r2SCAN+rVV10 run on bare Mo(110) slab, surface Mo atom (bonded to 10 Mo, and to C of the adsorbate; level with the adsorbate-free surface's top heavy atom; one of 3 alike) beside reacted AlMe2(OiPr) (split into C4H10AlO (on Mo) and CH3 (on Mo)), 0.89 nm⁻² coverage (remark: other products may be lower) finished: shortest Mo–Mo bond length = 2.67 Å, upper end of the Mo–Mo bond-length range = 3.15 Å, Mo–C bond length to the adsorbate = 2.42 Å